Relaxed structures from a DFT study of the etch step (*NH)(*O)SiF2 + HF(g) + HF(g) → (*NH)SiF3 + *OH + HF(g) (HF breaking the Si-O back bond, with a second HF as the proton's relay; once the site has reacted with 1 HF) on amorphous Si2N2O with 1.7 NH2, 3.4 OH and 3.4 NH per nm²

They can include metastable forms, forms that only their symmetry keeps from distorting, and reference structures, such as a clean host or a free molecule. Many lattices were held, and may come from another functional. Learned potentials proposed many of the starting structures, and made any amorphous part.

A slab (4 F, 26 H, 38 N, 17 O and 35 Si atoms), relaxed in r2SCAN+rVV10 with the first 43 atoms held:
120
Lattice="10.922 0 0 0.0679 10.7905 0 0 0 27.5" pbc="T T F"
H 0.708 9.594 6
H 10.115 7.177 6.79
N 0.896 10.101 6.853
H 7.609 5.787 6.981
H 4.85 7.588 7.139
H 3.106 3.447 7.18
H 0.412 4.178 7.151
H 6.426 8.573 7.28
H 3.903 5.499 7.486
H 7.761 3.693 7.649
O 9.733 1.228 7.785
H 4.053 0.94 7.923
N 7.094 8.241 7.956
Si 10.594 10.637 7.956
N 2.712 3.195 8.079
Si 4.576 6.609 8.206
Si 7.427 6.565 8.23
Si 10.137 7.73 8.165
N 9.49 9.339 8.226
N 7.232 0.273 8.261
Si 1.631 9.395 8.302
H 3.095 9.39 8.338
N 7.762 3.069 8.437
Si 1.142 3.917 8.402
H 6.286 0.528 8.525
Si 8.35 1.501 8.583
N 0.922 7.84 8.628
Si 3.59 1.934 8.909
Si 7.85 9.495 8.861
N 6.018 6.035 9.082
N 8.939 6.819 9.06
N 0.775 10.541 9.269
N 3.588 7.161 9.469
O 0.424 2.97 9.571
N 1.164 5.246 9.554
Si 1.85 6.815 9.665
O 4.874 2.335 9.835
O 2.588 1.441 10.069
Si 8.107 3.356 10.133
N 8.503 1.684 10.305
N 9.365 4.446 10.44
Si 9.002 6.091 10.548
Si 0.161 4.258 10.594
Si 1.461 0.432 10.614
N 7.665 9.661 10.609
Si 6.16 5.467 10.722
N 6.69 3.833 10.952
Si 3.832 7.168 11.189
Si 7.782 0.539 11.261
Si 5.572 2.569 11.281
O 10.33 6.613 11.296
N 2.1 7.24 11.349
O 2.444 10.013 11.273
N 7.51 6.335 11.365
O 4.792 5.881 11.495
N 0.447 1.023 11.904
N 6.273 1.111 11.953
Si 1.8 8.758 12.075
N 0.135 9.088 12.118
O 4.396 8.354 12.155
O 4.59 3.367 12.274
N 0.397 4.004 12.338
Si 7.974 9.21 12.305
N 8.812 10.724 12.54
Si 10.42 7.615 12.584
Si 10.48 10.605 12.72
Si 0.834 2.41 12.881
Si 7.967 6.428 13.008
N 8.818 7.917 12.988
N 2.456 2.258 13.33
Si 5.911 0.175 13.417
N 6.629 9.333 13.379
Si 3.702 3.368 13.597
Si 10.659 5.027 13.714
N 8.905 5.154 13.69
N 0.345 6.679 13.721
N 2.316 8.615 13.722
Si 3.971 8.985 13.658
N 4.296 10.692 13.703
O 3.334 4.851 14.143
O 10.916 2.141 14.272
N 6.847 6.497 14.281
Si 3.248 1.133 14.406
O 10.729 10.473 14.351
O 6.621 0.98 14.669
Si 6.428 8.131 14.669
N 4.401 2.406 14.845
O 6.812 3.701 14.797
Si 1.393 7.582 14.768
Si 7.668 5.086 14.974
N 4.785 8.29 14.978
N 0.309 4.523 15.241
Si 0.343 0.897 15.282
Si 6.037 2.366 15.28
H 10.953 9.148 15.437
N 2.038 0.645 15.488
H 10.942 3.643 15.634
H 4.271 7.647 15.564
Si 3.208 5.221 15.715
H 0.2 5.253 15.935
N 2.367 6.669 15.855
O 0.508 8.414 15.864
H 8.185 8.889 15.893
O 7.267 8.623 16.027
H 2.269 0.009 16.243
F 4.689 5.425 16.282
N 8.068 5.28 16.59
O 10.574 0.959 16.711
F 2.683 4.083 16.676
H 2.203 6.99 16.805
H 9.808 1.554 16.931
H 6.446 9.647 16.939
N 6.344 2.228 17.014
H 8.334 6.183 16.954
H 8.469 4.497 17.099
H 7.557 2.383 17.186
F 8.723 2.599 17.273
H 6.093 1.297 17.365
F 5.921 10.248 17.476
H 5.865 2.936 17.567

A slab (2 F, 24 H, 38 N, 17 O and 35 Si atoms), relaxed in r2SCAN+rVV10 with the first 43 atoms held:
116
Lattice="10.922 0 0 0.0679 10.7905 0 0 0 27.5" pbc="T T F"
H 0.708 9.594 6
H 10.115 7.177 6.79
N 0.896 10.101 6.853
H 7.609 5.787 6.981
H 4.85 7.588 7.139
H 3.106 3.447 7.18
H 0.412 4.178 7.151
H 6.426 8.573 7.28
H 3.903 5.499 7.486
H 7.761 3.693 7.649
O 9.733 1.228 7.785
H 4.053 0.94 7.923
N 7.094 8.241 7.956
Si 10.594 10.637 7.956
N 2.712 3.195 8.079
Si 4.576 6.609 8.206
Si 7.427 6.565 8.23
Si 10.137 7.73 8.165
N 9.49 9.339 8.226
N 7.232 0.273 8.261
Si 1.631 9.395 8.302
H 3.095 9.39 8.338
N 7.762 3.069 8.437
Si 1.142 3.917 8.402
H 6.286 0.528 8.525
Si 8.35 1.501 8.583
N 0.922 7.84 8.628
Si 3.59 1.934 8.909
Si 7.85 9.495 8.861
N 6.018 6.035 9.082
N 8.939 6.819 9.06
N 0.775 10.541 9.269
N 3.588 7.161 9.469
O 0.424 2.97 9.571
N 1.164 5.246 9.554
Si 1.85 6.815 9.665
O 4.874 2.335 9.835
O 2.588 1.441 10.069
Si 8.107 3.356 10.133
N 8.503 1.684 10.305
N 9.365 4.446 10.44
Si 9.002 6.091 10.548
Si 0.161 4.258 10.594
Si 1.465 0.428 10.612
N 7.659 9.663 10.609
Si 6.16 5.465 10.721
N 6.69 3.832 10.952
Si 3.834 7.165 11.19
Si 7.772 0.542 11.26
Si 5.57 2.569 11.285
O 10.329 6.614 11.298
O 2.447 10.011 11.275
N 7.51 6.335 11.357
N 2.102 7.238 11.351
O 4.791 5.876 11.492
N 0.451 1.021 11.904
N 6.271 1.115 11.964
Si 1.808 8.756 12.08
N 0.142 9.087 12.124
O 4.399 8.345 12.161
O 4.579 3.369 12.266
N 0.396 4.007 12.337
Si 7.961 9.213 12.31
N 8.809 10.726 12.536
Si 10.415 7.618 12.584
Si 10.473 10.603 12.704
Si 0.841 2.415 12.869
Si 7.956 6.431 13.002
N 8.812 7.919 12.986
N 2.454 2.263 13.339
Si 5.912 0.181 13.439
N 6.624 9.337 13.389
Si 3.715 3.365 13.604
Si 10.652 5.031 13.712
N 8.899 5.16 13.692
N 0.338 6.683 13.725
N 2.328 8.609 13.728
Si 3.99 8.977 13.668
N 4.291 10.688 13.714
O 3.345 4.849 14.151
N 6.815 6.481 14.248
O 10.913 2.14 14.259
O 10.705 10.469 14.348
Si 3.253 1.138 14.409
O 6.616 0.972 14.696
Si 6.454 8.13 14.697
N 4.403 2.397 14.844
O 6.777 3.689 14.763
Si 1.4 7.576 14.766
Si 7.627 5.067 14.938
N 4.803 8.301 15.003
Si 0.349 0.891 15.243
N 0.319 4.524 15.233
Si 6.041 2.355 15.346
H 10.952 9.137 15.418
N 2.027 0.648 15.497
H 0.061 3.627 15.606
H 4.296 7.635 15.57
Si 3.208 5.215 15.721
H 8.29 8.687 15.831
H 0.152 5.233 15.938
N 2.368 6.664 15.859
O 0.523 8.425 15.863
O 7.357 8.528 16.01
H 2.302 10.703 16.164
F 4.682 5.424 16.306
N 8.09 5.237 16.549
H 9.574 1.048 16.678
O 10.537 1.013 16.68
F 2.673 4.083 16.685
H 2.193 6.978 16.808
N 6.373 2.27 17.02
H 8.154 6.149 16.977
H 7.947 4.49 17.211
H 6.262 1.363 17.455
H 5.941 2.975 17.605
